| formula | system | theory | remark | σ(E$_f$) at the most stable site across samples, q = +1 [eV] | std. dev. over samples of E$_{form}$ at the lowest-energy site (charge -1, hydride sites only at charge -1) [eV] |
|---|---|---|---|---|---|
| interstitial H in amorphous In-W-Zn oxide (In:W:Zn = 3:1:2) | Fermi level at the conduction band minimum, against ½H2 | HSE06 (relaxed in HSE06) | a learned potential made the glass; not checked against measurements; single trapped electrons weren't searched, and may be lower in hybrids | 0.20 | 0.18 |